Simulation summary

At the HSE06 level, Cu$_{3}$RhAl$_{4}$ (Im$\bar{3}$m, #229) shows a density of states within about 0.4 eV of the Fermi energy of 0.183 states/eV per atom and a highest phonon frequency at q = 0 for the cell used in the calculation of 327.9 cm⁻¹. According to r²SCAN+SOC, Zn$_{7}$STe$_{6}$ (R$\bar{3}$m, #166) (remark: doubtful) has a density of states within about 0.4 eV of the Fermi energy of 0.315 states/eV per atom. According to PBEsol, CaMg$_{3}$Rh$_{4}$N$_{4}$ (I$\bar{4}$2m, #121) has a density of states within about 0.4 eV of the Fermi energy of 0.379 states/eV per atom, a Voigt–Reuss–Hill shear modulus of 43.16 GPa, a Young's modulus (Voigt–Reuss–Hill average) of 117.2 GPa, a mixing energy relative to CaRhN and MgRhN in the P42/mmc structure of -0.216 meV atom⁻¹ and a Poisson's ratio (Hill) of 0.358. According to HSE06, PtAu$_{3}$ (P4/mmm, #123) has a density of states within about 0.4 eV of the Fermi energy of 0.310 states/eV per atom.